{"compound": "tetragonal ZrO2 in P42/nmc with Ge on 12.5% of cation sites, dopants filling adjacent cation planes in sequence, normal to b of the polar phase", "system": "relaxed lattice, Zr28Ge4O64 simulation cell", "method": "HSE06 hybrid DFT", "remark": "not checked against measurements", "calculated band gap (counting any defect levels) [eV]": 5.67}
{"compound": "ZrO2:Y,Ge (antipolar Pbca, Y = 6.25% of cations, Ge = 3.12% of cations, compensating V_O = 1.56% of O sites)", "system": "fully relaxed, single Zr29Y2GeO63 SQS", "method": "r2SCAN meta-GGA", "remark": "not checked against measurements", "calculated band gap (counting any defect levels) [eV]": 4.12}
{"compound": "wurtzite Al0.83Sc0.17N alloyed with In at 2.08% of the cation sites", "system": "fully relaxed, single Al39Sc8InN48 SQS", "method": "HSE06 hybrid DFT", "remark": "this method missed its lab check", "calculated band gap (counting any defect levels) [eV]": 5.09}
{"compound": "Hf0.5Zr0.5O2:Ca (Pca2₁, 3.12% cation-site substitution, 1.56% of O sites vacant for charge balance)", "system": "(001) film, equibiaxial strain -3%, one SQS realization, cell contents Zr16Hf15CaO63", "method": "DFT (PBEsol)", "remark": "not checked against measurements", "calculated band gap (counting any defect levels) [eV]": 3.61}
{"compound": "rutile TiO2 with 2 Sc for Ti and 2 Ta for Ti in 8 formula units", "system": "lowest arrangement found, stress-free, space group Imma", "method": "DD-PBE0 on r²SCAN+rVV10 geometries", "remark": "not checked against measurements", "calculated band gap [eV]": 3.64}
{"compound": "TiO2 (rutile)", "system": "Imma-symmetry film with +1% equibiaxial strain in the (110) plane", "method": "HSE06 on r²SCAN+rVV10 geometries", "remark": "not checked against measurements; its symmetry isn't settled", "calculated band gap [eV]": 3.42}
{"compound": "vacancy-compensated Sc-doped HfO2 (monoclinic, P21/c) with 6.25% Sc on cation sites and 1.56% vacancies on O sites", "system": "epitaxial constraint: polar phase (111), biaxial strain -2%, orientation of lowest energy for this phase, 1 SQS, Hf30Sc2O63", "method": "DFT-LDA", "remark": "not checked against measurements; the monoclinic phase is strongly distorted", "calculated band gap (counting any defect levels) [eV]": 3.76}
{"compound": "Dy-doped antipolar orthorhombic Pbca Hf0.5Zr0.5O2 with 12.5% Dy on the cation sites and 3.12% charge-compensating O vacancies on the O sites", "system": "fully relaxed, single Hf14Zr14Dy4O62 SQS", "method": "DFT-LDA", "remark": "not checked against measurements; 4f levels left out", "calculated band gap (counting any defect levels) [eV]": 3.72}
{"compound": "perovskite (CaTiO3)_8 containing 4 Ca-site La and 4 Ti-site Ga", "system": "one special quasirandom structure, stress-free, space group P1", "method": "DD-PBE0 on r²SCAN+rVV10 geometries", "remark": "not checked against measurements", "calculated band gap [eV]": 4.36}
{"compound": "Te-substituted ZrO2 (monoclinic, P21/c) with a Te cation fraction of 3.12%", "system": "fully relaxed, single Zr31TeO64 SQS", "method": "DFT (PBEsol)", "remark": "not checked against measurements", "calculated band gap (counting any defect levels) [eV]": 2.99}
{"compound": "WS2-on-WS2-on-MoS2 trilayer whose layers occupy AbA, BaB and AbA sites", "system": "site order bottom to top, uppercase = anion, coherently strained layers", "method": "optB86b-vdW", "remark": "not checked against measurements", "calculated band gap [eV]": 1.09}
{"compound": "antiparallel bilayer of GaS on H-MoTe2 in AbA CbbC stacking", "system": "site order bottom to top, uppercase = anion, coherently strained layers", "method": "HSE06 on r²SCAN+rVV10 geometries", "remark": "not checked against measurements", "calculated band gap [eV]": 1.45}
{"compound": "TiO2 (rutile)", "system": "(111)-oriented film strained by 50% of its lattice mismatch with WO2, C2/c phase", "method": "DFT-LDA", "remark": "not checked against measurements", "calculated band gap [eV]": 1.93}
{"compound": "Al-doped antipolar orthorhombic Pbca HfO2 with 6.25% Al on the cation sites and 1.56% charge-compensating O vacancies on the O sites", "system": "epitaxial constraint: polar phase (001), biaxial strain -3%, orientation of lowest energy for this phase, 1 SQS, Hf30Al2O63", "method": "HSE06 on r²SCAN+rVV10 geometries", "remark": "not checked against measurements", "calculated band gap (counting any defect levels) [eV]": 5.26}
{"compound": "perovskite SrTiO3 with 1 Mg for Sr in 4 formula units", "system": "stress-free, space group Pm", "method": "HSE06 on r²SCAN+rVV10 geometries", "remark": "not checked against measurements", "calculated band gap [eV]": 3.89}
{"compound": "tetragonal ZrO2 in P42/nmc with non-compensating O vacancies at 1.56% of the O sites", "system": "Zr32O63 supercell in its lowest-energy orientation, clamped to the 0% biaxially strained (111) plane of the polar phase", "method": "HSE06 on r²SCAN+rVV10 geometries", "remark": "not checked against measurements", "calculated band gap (counting any defect levels) [eV]": 2.24}